Simulation summary

At the GGA-PBEsol level, CaZn3Ge in I4mm shows a resistivity times mean free path, ρλ (mean over directions) of 14.22 10⁻¹⁶ Ω m², a resistivity times mean free path, ρλ (in the basal plane) of 15.66 10⁻¹⁶ Ω m², a resistivity times mean free path, ρλ (along c) of 12.02 10⁻¹⁶ Ω m², a Poisson's ratio (Hill average) of 0.252, a longitudinal speed of sound in a polycrystal of 4.686 km/s and a transverse speed of sound in a polycrystal of 2.699 km/s.

At the GGA-PBEsol level, Lu2WMo in P4mm shows a resistivity times mean free path, ρλ (mean over directions) of 11.52 10⁻¹⁶ Ω m², a resistivity times mean free path, ρλ (in the basal plane) of 10.50 10⁻¹⁶ Ω m², a resistivity times mean free path, ρλ (along c) of 14.31 10⁻¹⁶ Ω m², a Poisson's ratio (Hill average) of 0.257, a longitudinal speed of sound in a polycrystal of 3.633 km/s and a transverse speed of sound in a polycrystal of 2.079 km/s.

At the GGA-PBEsol level, VTi$_{2}$ in P$\bar{3}$m1 shows a resistivity times mean free path, ρλ (mean over directions) of 5.869 10⁻¹⁶ Ω m², a resistivity times mean free path, ρλ (in the basal plane) of 6.207 10⁻¹⁶ Ω m², a resistivity times mean free path, ρλ (along c) of 5.291 10⁻¹⁶ Ω m², a Poisson's ratio (Hill average) of 0.395, a longitudinal speed of sound in a polycrystal of 5.730 km/s and a transverse speed of sound in a polycrystal of 2.384 km/s.

According to GGA-PBEsol, TiScP$_{2}$ in P4/mmm has a resistivity times mean free path, ρλ (mean over directions) of 12.66 10⁻¹⁶ Ω m², a resistivity times mean free path, ρλ (in the basal plane) of 13.64 10⁻¹⁶ Ω m², a resistivity times mean free path, ρλ (along c) of 11.08 10⁻¹⁶ Ω m², a Poisson's ratio (Hill average) of 0.243, a longitudinal speed of sound in a polycrystal of 7.574 km/s and a transverse speed of sound in a polycrystal of 4.415 km/s.

According to GGA-PBEsol, MgY2Cu in P4/mmm has a resistivity times mean free path, ρλ (mean over directions) of 14.41 10⁻¹⁶ Ω m², a resistivity times mean free path, ρλ (in the basal plane) of 14.72 10⁻¹⁶ Ω m², a resistivity times mean free path, ρλ (along c) of 13.81 10⁻¹⁶ Ω m², a Poisson's ratio (Hill average) of 0.304, a longitudinal speed of sound in a polycrystal of 4.212 km/s and a transverse speed of sound in a polycrystal of 2.237 km/s.

According to GGA-PBEsol, ScCdGa in P-6m2 has a resistivity times mean free path, ρλ (mean over directions) of 11.97 10⁻¹⁶ Ω m², a resistivity times mean free path, ρλ (in the basal plane) of 13.73 10⁻¹⁶ Ω m², a resistivity times mean free path, ρλ (along c) of 9.525 10⁻¹⁶ Ω m², a Poisson's ratio (Hill average) of 0.246, a longitudinal speed of sound in a polycrystal of 4.765 km/s and a transverse speed of sound in a polycrystal of 2.765 km/s.

According to GGA-PBEsol, CuSrBa in I4mm has a resistivity times mean free path, ρλ (mean over directions) of 17.19 10⁻¹⁶ Ω m², a resistivity times mean free path, ρλ (in the basal plane) of 15.85 10⁻¹⁶ Ω m², a resistivity times mean free path, ρλ (along c) of 20.68 10⁻¹⁶ Ω m², a Poisson's ratio (Hill average) of 0.249, a longitudinal speed of sound in a polycrystal of 2.750 km/s and a transverse speed of sound in a polycrystal of 1.589 km/s.

According to GGA-PBEsol, TaCdN$_{2}$ in P4/mmm has a resistivity times mean free path, ρλ (mean over directions) of 12.15 10⁻¹⁶ Ω m², a resistivity times mean free path, ρλ (in the basal plane) of 11.26 10⁻¹⁶ Ω m², a resistivity times mean free path, ρλ (along c) of 14.45 10⁻¹⁶ Ω m², a Poisson's ratio (Hill average) of 0.327, a longitudinal speed of sound in a polycrystal of 5.765 km/s and a transverse speed of sound in a polycrystal of 2.921 km/s.